PBEsol on HSE06 geometries gives a vacancy of Ga in beta-Ga2O3 (C2/m) (charge -1, spin 1, on the Ga site with 4 O at a mean 1.84 Å, about C2h symmetry, nucleus: Ga with 4 O at 1.82 to 1.88 Å, 3.24 Å from the atom with the most spin, mean of 4 alike) a quadrupole coupling eQVzz/h of ⁶⁹Ga of 15.2 MHz and a net spin on the atom (in its Voronoi cell) of -0.001 electrons.
r2SCAN on HSE06 geometries predicts that interstitial Ni in GaN (charge +2, spin 1, about C3v symmetry, nucleus: Ga with 4 N at 1.91 to 2.01 Å and 1 Ni at 2.63 Å, 2.63 Å from the atom with the most spin, mean of 3 alike) (remark: the sign means little, as η is near 1) has a quadrupole coupling eQVzz/h of ⁶⁹Ga of 22.5 MHz.
PBEsol on HSE06 geometries predicts that a complex of interstitial F and Ga-site Si in ZnGaInO$_4$ (P2/m) (Ga and Zn ordered in rows, charge +1, spin 1/2, about C1 symmetry, nucleus: Ga with 5 O at 1.87 to 2.13 Å, 3.58 Å from the atom with the most spin) (remark: a lower, rearranged state exists) has a quadrupole coupling eQVzz/h of ⁶⁹Ga of 5.56 MHz and a net spin on the atom (in its Voronoi cell) of 0.003 electrons.